Calculated properties

Calculations on the reaction B-O + HBr → B-Br + H-O of one molecule with one B-O bond in B/P co-doped amorphous silica (3 B and 2 P per 14 Si, Si28B6P4O75 supercell) (one typical 1.36 Å bond, attacked B coordination: 3 O, leaving O coordination: 1 B + 1 Si, angle at leaving O: 137°, molecule adjacent, before reaction) with r²SCAN+rVV10 (remark: the glass is a bond-switching model) yield a Bader charge on the attacked B atom of 2.44 e, a leaving O Bader charge of -1.62 e, a net atomic charge of the molecule's Br from Bader analysis of -0.20 e and a transferred-H Bader charge of 0.22 e.